RPBE//rev-vdW-DF2 gives the surface reaction Al(CH$_{3}$CH(CH$_{2}$)CH$_{3}$)F(ads) → Al(CH$_{3}$CH(CH$_{2}$)CH$_{3}$)(ads) + F(ads) on CoAl(110) with Al/Co termination an activation barrier from the adsorbed reactant of 0.58 eV.
r²SCAN+rVV10//rev-vdW-DF2 predicts that the reaction Ru(EtCp)(dmpd)* → Ru(EtCp)* + dmpd* on Ru(10-15) precovered with 11.8 H per nm² (1.69 nm² cell, dmpd: 2,4-dimethylpentadienyl) (remark: the same calculation in rev-vdW-DF2 missed its lab check on clean surfaces' barriers) has an activation barrier from the adsorbed reactant of 0.43 eV, an energy of the transition state relative to the gas-phase reactant of -2.86 eV and an energy of the transition state less that on the clean surface, both relative to the gas of 1.27 eV.
r²SCAN+rVV10//rev-vdW-DF2 gives the reaction Mo((CH3)3CN)2(N(CH3)2)2* → Mo((CH3)3CN)2(N(CH3)2)* + N(CH3)2* on Mo(111) (remark: the same calculation in rev-vdW-DF2 missed its lab check) an activation barrier from the adsorbed reactant of 0.23 eV and an energy of the transition state relative to the gas-phase reactant of -5.35 eV.
rev-vdW-DF2 predicts that the elementary step CH$_{3}$CH$_{2}$CH$_{2}$* → CH$_{3}$CHCH$_{2}$* + H* on β-Mo$_{2}$N(001) (Mo/N termination) (remark: this method missed its lab check) has an activation barrier from the adsorbed reactant of 0.34 eV.
rev-vdW-DF2 predicts that the elementary step Si$_{2}$H$_{6}$* → SiH$_{3}$SiH$_{2}$* + H* on Cl-covered Rh(111) with 6.0 preadsorbed Cl atoms per nm² (1.01 nm² cell) (remark: this method missed its lab check on clean surfaces' barriers; it may split as it lands; the saddle has no imaginary mode on a rigid slab; the saddle is mainly another motion than the bond's breaking) has an activation barrier from the adsorbed reactant of 0.04 eV.
rev-vdW-DF2 gives the elementary step *SiHF$_{2}$ → *SiHF + *F on the Si/Ti-terminated (131) facet of TiSi$_{2}$ (C54 structure, a < b < c) (remark: this method missed its lab check) an activation barrier from the adsorbed reactant of 0.14 eV.
RPBE//rev-vdW-DF2 predicts that *CH$_{2}$CF$_{2}$ → *CHCF$_{2}$ + *H over Ir(111) has an activation barrier from the adsorbed reactant of 0.44 eV and an energy of the transition state relative to the gas-phase reactant of -0.12 eV.